{"formula": "CsBrCl2", "sg": "R-3m", "xc": "SevenNet-l3i5 (machine-learned potential)", "G_H [GPa]": 2.52, "Hill-averaged Young's modulus [GPa]": 6.95, "elastic constant C11 [GPa]": 12.29, "elastic constant C12 [GPa]": 7.74, "elastic constant C13 [GPa]": 4.11, "elastic constant C33 [GPa]": 30.73}
{"formula": "FeCo2Ni2Pt", "sg": "Cm", "case": "periodic 2/2 multilayer", "xc": "PET-OMat-S (machine-learned potential)", "G_H [GPa]": 87.29, "Hill-averaged Young's modulus [GPa]": 223.2, "isotropic Poisson ratio (VRH)": 0.278, "polycrystalline longitudinal elastic wave velocity v_l [km s⁻¹]": 5.002, "aggregate shear-wave velocity V_S [km s⁻¹]": 2.773, "Debye temperature Θ_D from the average sound velocity [K]": 403.3}
{"formula": "FeRuAl2", "sg": "P4/mmm", "xc": "SevenNet-l3i5 (machine-learned potential)", "G_H [GPa]": 75.96, "Hill-averaged Young's modulus [GPa]": 198.0, "maximum zone-centre vibrational frequency of the computational cell [cm⁻¹]": 344.8, "isotropic Poisson ratio (VRH)": 0.303, "polycrystalline longitudinal elastic wave velocity v_l [km s⁻¹]": 6.330, "aggregate shear-wave velocity V_S [km s⁻¹]": 3.363}
{"formula": "ordered Ba0.5Sr0.5O", "sg": "P-3m1", "case": "periodic 2/2 multilayer", "xc": "rigid-ion Morse (force field)", "G_H [GPa]": 30.93, "Hill-averaged Young's modulus [GPa]": 79.77, "isotropic Poisson ratio (VRH)": 0.290, "polycrystalline longitudinal elastic wave velocity v_l [km s⁻¹]": 4.306, "aggregate shear-wave velocity V_S [km s⁻¹]": 2.343, "Debye temperature Θ_D from the average sound velocity [K]": 292.0}
{"formula": "AgGaSe2", "sg": "P-4m2", "xc": "DFT-r2SCAN", "G_H [GPa]": 18.13, "Hill-averaged Young's modulus [GPa]": 49.26, "elastic constant C11 [GPa]": 92.40, "elastic constant C12 [GPa]": 27.80, "elastic constant C13 [GPa]": 49.36, "elastic constant C33 [GPa]": 85.65}
{"formula": "Zn4S2SeTe", "sg": "I-4", "xc": "SevenNet-0 (machine-learned potential)", "G_H [GPa]": 19.09, "Hill-averaged Young's modulus [GPa]": 51.58, "elastic constant C11 [GPa]": 73.66, "elastic constant C12 [GPa]": 50.23, "elastic constant C13 [GPa]": 49.98, "elastic constant C33 [GPa]": 72.05}
{"formula": "ordered Cu2GeSe1.5S1.5", "sg": "Pmm2", "case": "periodic 1/1 multilayer", "xc": "PET-OMAD-S (machine-learned potential)", "G_H [GPa]": 26.40, "Hill-averaged Young's modulus [GPa]": 70.81, "isotropic Poisson ratio (VRH)": 0.341, "polycrystalline longitudinal elastic wave velocity v_l [km s⁻¹]": 4.588, "aggregate shear-wave velocity V_S [km s⁻¹]": 2.252, "Debye temperature Θ_D from the average sound velocity [K]": 279.9}
{"formula": "NbVC2", "sg": "P4/mmm", "case": "periodic 1/1 multilayer", "xc": "SevenNet-l3i5 (machine-learned potential)", "G_H [GPa]": 157.7, "Hill-averaged Young's modulus [GPa]": 405.2, "isotropic Poisson ratio (VRH)": 0.285, "polycrystalline longitudinal elastic wave velocity v_l [km s⁻¹]": 8.865, "aggregate shear-wave velocity V_S [km s⁻¹]": 4.859, "Debye temperature Θ_D from the average sound velocity [K]": 738.0}
{"formula": "NiSnSb2", "sg": "P3m1", "xc": "MACE-MPA-0 (machine-learned potential)", "G_H [GPa]": 12.51, "Hill-averaged Young's modulus [GPa]": 34.68, "elastic constant C11 [GPa]": 74.62, "elastic constant C12 [GPa]": 49.03, "elastic constant C13 [GPa]": 31.80, "elastic constant C33 [GPa]": 83.92}
{"formula": "Sr2LiAgIn4Sn2", "sg": "Aem2", "case": "2 + 2 superlattice", "xc": "PET-OMat-S (machine-learned potential)", "G_H [GPa]": 18.00, "Hill-averaged Young's modulus [GPa]": 46.04, "isotropic Poisson ratio (VRH)": 0.279, "polycrystalline longitudinal elastic wave velocity v_l [km s⁻¹]": 3.142, "aggregate shear-wave velocity V_S [km s⁻¹]": 1.739, "Debye temperature Θ_D from the average sound velocity [K]": 191.0}
{"formula": "ordered Fe2CoSi0.5Ge0.5", "sg": "Pmn2_1", "case": "periodic 2/2 multilayer", "xc": "PET-OMat-S (machine-learned potential)", "G_H [GPa]": 91.64, "Hill-averaged Young's modulus [GPa]": 240.8, "isotropic Poisson ratio (VRH)": 0.314, "polycrystalline longitudinal elastic wave velocity v_l [km s⁻¹]": 6.468, "aggregate shear-wave velocity V_S [km s⁻¹]": 3.370, "Debye temperature Θ_D from the average sound velocity [K]": 499.3}
{"formula": "CrCoCuIn", "sg": "P4/nmm", "case": "periodic 1/1 multilayer", "xc": "PET-OMat-S (machine-learned potential)", "G_H [GPa]": 42.12, "Hill-averaged Young's modulus [GPa]": 111.9, "isotropic Poisson ratio (VRH)": 0.328, "polycrystalline longitudinal elastic wave velocity v_l [km s⁻¹]": 4.389, "aggregate shear-wave velocity V_S [km s⁻¹]": 2.220, "Debye temperature Θ_D from the average sound velocity [K]": 307.0}
{"formula": "FeCo2Ir2ZnGa2", "sg": "P4mm", "case": "periodic 1/1 multilayer", "xc": "DFT-PBEsol", "G_H [GPa]": 100.8, "Hill-averaged Young's modulus [GPa]": 263.2, "maximum zone-centre vibrational frequency of the computational cell [cm⁻¹]": 278.5, "isotropic Poisson ratio (VRH)": 0.306, "polycrystalline longitudinal elastic wave velocity v_l [km s⁻¹]": 5.311, "aggregate shear-wave velocity V_S [km s⁻¹]": 2.807}
{"formula": "Ru2CuAl3", "sg": "Cmmm", "xc": "PET-OMat-S (machine-learned potential)", "G_H [GPa]": 97.52, "Hill-averaged Young's modulus [GPa]": 245.4, "isotropic Poisson ratio (VRH)": 0.258, "polycrystalline longitudinal elastic wave velocity v_l [km s⁻¹]": 6.467, "aggregate shear-wave velocity V_S [km s⁻¹]": 3.691, "Debye temperature Θ_D from the average sound velocity [K]": 514.1}
{"formula": "ordered Mg0.75Zn0.25Se0.25S0.25Te0.5", "sg": "Pm", "case": "periodic 2/2 multilayer", "xc": "PET-MAD-S 1.6 (machine-learned potential)", "G_H [GPa]": 18.60, "Hill-averaged Young's modulus [GPa]": 49.07, "isotropic Poisson ratio (VRH)": 0.319, "polycrystalline longitudinal elastic wave velocity v_l [km s⁻¹]": 4.304, "aggregate shear-wave velocity V_S [km s⁻¹]": 2.219, "Debye temperature Θ_D from the average sound velocity [K]": 244.4}
{"formula": "HfTiC", "sg": "R-3m", "case": "periodic 2/2 multilayer", "xc": "PET-OMAD-S (machine-learned potential)", "G_H [GPa]": 57.88, "Hill-averaged Young's modulus [GPa]": 150.7, "isotropic Poisson ratio (VRH)": 0.302, "polycrystalline longitudinal elastic wave velocity v_l [km s⁻¹]": 4.755, "aggregate shear-wave velocity V_S [km s⁻¹]": 2.535, "Debye temperature Θ_D from the average sound velocity [K]": 344.6}
{"formula": "BGe2As", "sg": "I-42d", "xc": "PET-MAD-S 1.6 (machine-learned potential)", "G_H [GPa]": 58.96, "Hill-averaged Young's modulus [GPa]": 145.0, "elastic constant C11 [GPa]": 149.2, "elastic constant C12 [GPa]": 58.92, "elastic constant C13 [GPa]": 60.41, "elastic constant C33 [GPa]": 146.4}
{"formula": "Ir4CoPtNi2", "sg": "P-4m2", "case": "periodic 1/1 multilayer", "xc": "PET-OMat-S (machine-learned potential)", "G_H [GPa]": 127.7, "Hill-averaged Young's modulus [GPa]": 329.5, "isotropic Poisson ratio (VRH)": 0.291, "polycrystalline longitudinal elastic wave velocity v_l [km s⁻¹]": 4.934, "aggregate shear-wave velocity V_S [km s⁻¹]": 2.680, "Debye temperature Θ_D from the average sound velocity [K]": 375.6}
{"formula": "La2CuAuIn2Ga4", "sg": "Pmm2", "case": "periodic 1/1 multilayer", "xc": "PET-MAD-S 1.6 (machine-learned potential)", "G_H [GPa]": 33.96, "Hill-averaged Young's modulus [GPa]": 89.32, "isotropic Poisson ratio (VRH)": 0.315, "polycrystalline longitudinal elastic wave velocity v_l [km s⁻¹]": 3.926, "aggregate shear-wave velocity V_S [km s⁻¹]": 2.039, "Debye temperature Θ_D from the average sound velocity [K]": 245.2}
{"formula": "Sr2MnZnO2SeS", "sg": "P3m1", "case": "1 + 1 superlattice", "xc": "PET-OMat-S (machine-learned potential)", "G_H [GPa]": 26.27, "Hill-averaged Young's modulus [GPa]": 68.21, "elastic constant C11 [GPa]": 96.13, "elastic constant C12 [GPa]": 42.78, "elastic constant C13 [GPa]": 38.63, "elastic constant C33 [GPa]": 78.47}
{"formula": "Cr2Rh", "sg": "Fd-3m", "xc": "PET-OMat-S (machine-learned potential)", "G_H [GPa]": 107.9, "Hill-averaged Young's modulus [GPa]": 279.6, "elastic constant C11 [GPa]": 356.3, "elastic constant C12 [GPa]": 163.9, "elastic constant C44 [GPa]": 116.5, "isotropic Poisson ratio (VRH)": 0.296}
{"formula": "InAl2GaAsPSb2", "sg": "P1", "case": "1 + 1 superlattice", "xc": "PET-OMat-S (machine-learned potential)", "G_H [GPa]": 30.88, "Hill-averaged Young's modulus [GPa]": 77.93, "maximum zone-centre vibrational frequency of the computational cell [cm⁻¹]": 388.1, "isotropic Poisson ratio (VRH)": 0.262, "Vickers hardness (empirical model) [GPa]": 4.662, "polycrystalline longitudinal elastic wave velocity v_l [km s⁻¹]": 4.621}
{"formula": "La2VWN4", "sg": "Pmmm", "case": "periodic 3/3 multilayer", "xc": "PET-OMat-S (machine-learned potential)", "G_H [GPa]": 117.2, "Hill-averaged Young's modulus [GPa]": 285.0, "isotropic Poisson ratio (VRH)": 0.216, "polycrystalline longitudinal elastic wave velocity v_l [km s⁻¹]": 6.221, "aggregate shear-wave velocity V_S [km s⁻¹]": 3.744, "Debye temperature Θ_D from the average sound velocity [K]": 510.0}
{"formula": "TaNb2WGa2", "sg": "P4mm", "case": "periodic 1/1 multilayer", "xc": "PET-OMat-S (machine-learned potential)", "G_H [GPa]": 84.24, "Hill-averaged Young's modulus [GPa]": 217.9, "isotropic Poisson ratio (VRH)": 0.293, "polycrystalline longitudinal elastic wave velocity v_l [km s⁻¹]": 5.064, "aggregate shear-wave velocity V_S [km s⁻¹]": 2.739, "Debye temperature Θ_D from the average sound velocity [K]": 353.9}